Computed values

GGA-PBEsol predicts that BeCuIrLi [#216] (remark: doubtful) has a N(E) within ~0.2 eV of EF of 0.222 states/eV per atom.
GGA-PBE predicts that zirconium disilicide (001) [#63] (5.5 Å thick) (remark: doubtful) has a N(E) within ~0.2 eV of EF of 0.467 states/eV per atom.